First-principles data

compound	space group	system	functional	result
ordered Hf0.5Zr0.5N	P-6m2	-	PET-OMAD-S (machine-learned potential)	elastic constant C44 140.3 GPa; Poisson's ratio νH in the Hill approximation 0.239; longitudinal acoustic velocity (polycrystalline average) 6.371 km s⁻¹; aggregate shear-wave velocity VS 3.732 km s⁻¹; Debye temperature from elastic constants 545.3 K
VSnS4	C2/m	-	r2SCAN+rVV10	calculated electronic band gap 0.0 eV
FeB2	Pnma	(100) surface, 11.9 Å film	vdW-DF-cx	work function Φ 5.4 eV
GaAlInN3	P3m1	(11-20) surface plane, slab thickness = 7.6 Å	DFT (PBEsol)	avg. NN distance rNN 2.039 Å; geometric slab thickness excluding atomic radii 6.577 Å; shortest interatomic contact 1.920 Å